Computed values

tetragonal CaSbNO2 [#140]; WC; E_form -1.37 eV atom⁻¹